Computed values

We ran DFT (r2SCAN) on an H atom (neighbours Zn at 1.78 Å (which has 4 O), Ga at 1.80 Å (4 O), In at 2.08 Å (5 O); nearest O at 2.41 and 2.43 Å) at interstitial H (charge -1; as H on metal; nearest metals Zn at 1.8 Å, Ga at 1.8 Å, In at 2.1 Å, In at 2.7 Å and Zn at 3.1 Å) in amorphous InGaZnO4 (remark: such values missed their lab check, which had only other elements; a learned potential made the glass; usually not the lowest form at this charge) and found that its C_Q(²H) is 0.045 MHz and its asymmetry parameter of the nuclear quadrupole interaction is 0.75.